{"compound": "Sc4ZrN5", "space_group": "Immm, no. 71", "method": "r2SCAN", "formation energy [eV per atom]": -2.17}
{"compound": "In16OsNb15O48", "space_group": "R3", "method": "r2SCAN+rVV10", "bulk modulus [GPa]": 55}
{"compound": "Ti3Ga2N", "space_group": "P4132, no. 213", "method": "r2SCAN", "formation energy [eV per atom]": -1.01}
{"compound": "GeNbSe6", "space_group": "P-1, no. 2", "method": "r2SCAN+rVV10", "formation energy [eV per atom]": -0.42}
{"compound": "HgZn2Te3", "space_group": "Cc, no. 9", "system": "(33-1) face", "method": "r2SCAN", "surface energy [J/m²]": 0.26}
{"compound": "Zr2BN", "space_group": "Cmcm", "system": "interstitial Cd", "method": "r2SCAN", "change of the cell's net moment with one Cd atom added [μB]": 0.00}
{"compound": "Zr2ZnAs", "space_group": "P21/m, no. 11", "system": "(100) face", "method": "PET-MAD, on structures that it relaxed and DFT didn't", "remark": "on (100), with the saddle 2.05 eV below the gas", "barrier to splitting gaseous CO by a learned potential, which relaxed the structures [eV]": 0.00}
{"compound": "Ca7MgV8O16", "space_group": "C2/m", "system": "(10-1) surface", "method": "r2SCAN", "surface energy [J/m²]": 1.78}
{"compound": "CaLaScSi2", "space_group": "P4/mbm, no. 127", "method": "r2SCAN", "mean energy of a set of vacancies [eV]": 2.00}
{"compound": "Ta6MnAl6", "space_group": "R-3m, no. 166", "method": "r2SCAN", "density [g/cm³]": 10.46, "energy above competing phases [meV/atom]": 8, "cohesive energy [eV/atom]": 5.91, "states at Fermi level [per eV per atom]": 0.37}
{"compound": "ScTaC", "space_group": "Pmmn", "method": "r2SCAN+rVV10", "shear modulus [GPa]": 88, "Young's modulus [GPa]": 217}
{"compound": "Sr3Ca4PbCo4(PO4)8", "space_group": "P1, no. 1", "method": "r2SCAN+U", "density [g/cm³]": 4.09, "energy above competing phases [meV/atom]": 17}
{"compound": "NiTiF6", "space_group": "R-3, no. 148", "method": "r2SCAN+rVV10", "density [g/cm³]": 3.86, "energy above competing phases [meV/atom]": -41, "cohesive energy [eV/atom]": 5.07}
{"compound": "Cu3Ge (tricopper germanide)", "space_group": "Pm-3m, no. 221", "system": "(211) face", "method": "r2SCAN", "work function [eV]": 4.65, "experiment": "Cu3Ge (ε1, orthorhombic, Pmmn): work function 4.47 eV (film, epitaxial on c-plane sapphire, average, calibrated against HOPG, KPFM)"}
{"compound": "La2Ga2Si", "space_group": "Cmcm, no. 63", "method": "PBEsol, harmonic", "lowest optical phonon at Γ (negative if imaginary) by PBEsol [cm⁻¹]": 33, "highest phonon at Γ without the LO shift by PBEsol [cm⁻¹]": 315, "lowest phonon among the waves that double the cell (negative if imaginary) by PBEsol [cm⁻¹]": 18, "most imaginary phonon (negative, or 0 if there is none) by PBEsol [cm⁻¹]": 0, "top of the phonon spectrum by PBEsol [cm⁻¹]": 315, "mean phonon frequency by PBEsol [cm⁻¹]": 144}
{"compound": "MnNi5P", "space_group": "P4/mmm", "system": "(100) surface", "method": "r2SCAN", "surface energy [J/m²]": 2.22}
{"compound": "Cu2InBSe4", "space_group": "I-42m, no. 121", "method": "r2SCAN+rVV10", "formation energy [eV per atom]": -0.34}
{"compound": "Bi2TiO5", "space_group": "Pnma, no. 62", "method": "r2SCAN", "volume [Å³ per atom]": 15.3}
{"compound": "Sc4CoNi2", "space_group": "R-3m", "system": "(0001) surface", "method": "r2SCAN", "adsorption energy of whole CH4 in r2SCAN [eV]": -0.19}
{"compound": "Zr4ReO3(PO4)(P2O7)3", "space_group": "P1, no. 1", "method": "r2SCAN", "formation energy [eV per atom]": -2.73}
{"compound": "Zr2Al3C4", "space_group": "P63/mmc, no. 194", "method": "PBEsol", "bulk modulus [GPa]": 200, "experiment": "Zr2Al3C4 (P63mc): bulk modulus 195 GPa (ceramic)"}
{"compound": "BiCdS2Br", "space_group": "C2/m", "method": "r2SCAN+rVV10", "formation energy [eV per atom]": -0.73}
{"compound": "PoO2 (polonium(IV) oxide)", "space_group": "Fm-3m, no. 225", "method": "HSE06", "theoretical least direct gap [eV]": 4.31, "theoretical band gap with spin-orbit coupling [eV]": 1.87, "density [g/cm³]": 10.03, "energy above competing phases [meV/atom]": 102, "experiment": "density 8.9 g/cm³"}
{"compound": "PbSnTe2", "space_group": "R-3m, no. 166", "system": "(10-14) face", "method": "r2SCAN", "ionization potential [eV]": 4.48}